{"compound": "perovskite TiEuO3", "space_group": "#221", "method": "vdW-DF-cx", "E_f [eV/atom]": -3.3}
{"compound": "pyrite FeS2", "space_group": "#205", "method": "AM05", "Fe spin moment [Bohr magnetons]": 0.00}
{"compound": "B11 ZrAg", "space_group": "P4/nmm", "method": "r2SCANh", "E_f [eV/atom]": -0.1}
{"compound": "rocksalt BaO", "space_group": "#225", "method": "HSEsol", "atomic volume [Å³/atom]": 21}